First-principles data

Formula  Symmetry  Case  Functional  Ground-state partial charge on gallium from Bader analysis [e]  Δq_Bader(Ga) relative to the pristine bulk [e]
indium gallium zinc oxide  P2/m, #10  Ga_Zn–Zn_Ga center, Ga and Zn ordered in rows, charge 0, atom: Ga with 5 O at 1.86 to 2.09 Å, part of the defect  r2SCAN  1.94  0.01